First-principles data

Q: What does r2SCAN+rVV10 give for the (021) surface of Na2Ga2S3 (C2/m)?
A: The surface energy σ is 0.59 J/m^2.

Task: estimate the DFT-r2SCAN result for the (100) surface of Na7Sr8Mn8CoH48 (P1).
Answer: surface energy σ 0.39 J/m^2

Q: What does DFT-r2SCAN give for the (010) surface of Sc2Nb3Ge3 (Amm2)?
A: The surface energy σ is 1.81 J/m^2.

Q: What does DFT-r2SCAN give for the (11-1) surface of Ag9Ge2O8(NO3) (P1) (remark: may be polar)?
A: The surface energy σ is 0.42 J/m^2.

Task: estimate the r2SCAN+U result for the (140) facet of LuVO3 perovskite.
Answer: surface energy σ 1.75 J/m^2

Q: What does r2SCAN+rVV10 give for the (11-1) facet of Sb4(CO4)(PO4)3 (No. 8) (remark: perhaps lowered by a distortion)?
A: The surface energy σ is 0.42 J/m^2.

Task: estimate the r2SCAN+rVV10 result for the (110) surface of Ca4Sb2Te (Fd-3m) (remark: may be polar).
Answer: surface energy σ 0.66 J/m^2

Task: estimate the DFT-r2SCAN result for the (112) facet of Y3Pd2Au3 (No. 123).
Answer: surface energy σ 1.18 J/m^2

Task: estimate the r2SCAN+rVV10 result for the (10-2) facet of BaZnVF7 (No. 14).
Answer: surface energy σ 0.59 J/m^2

Task: estimate the DFT-r2SCAN result for the (013) surface of La2NiSn4 (Amm2) (no spin).
Answer: surface energy σ 0.89 J/m^2

Task: estimate the DFT-r2SCAN result for the (13-1) facet of Ga5As3Te3 (No. 8) (remark: may be polar).
Answer: surface energy σ 0.56 J/m^2

Q: What does r2SCAN+rVV10 give for the (211) facet of CdAs2 (No. 98) (remark: may be polar)?
A: The surface energy σ is 0.79 J/m^2.